Computed values

[DFT (r2SCAN)] low-density amorphous structure of InGaZnO₄ at 4.75 grams per cubic centimetre, O atom (bonded to 2 In and 1 Ga; 3.42 Å from the defect) at an O vacancy holding one H (charge +1; as H on metal; the missing O was bonded to 1 In, 1 Ga and 1 Zn; nearest metals Zn at 1.8 Å, Ga at 2.2 Å, In at 2.2 Å, Ga at 3.2 Å and Zn at 3.7 Å) (remark: not checked against measurements; a learned potential made the glass; without the cell's charged background, about 0.2 eV higher per unit of positive charge; with the core hole its sign may differ): initial-state O 1s core-level shift (CLS) from the mean O binding energy in the defect-free film = 0.22 eV, initial-state ΔBE(O 1s) vs. the same atom without the defect = 0.01 eV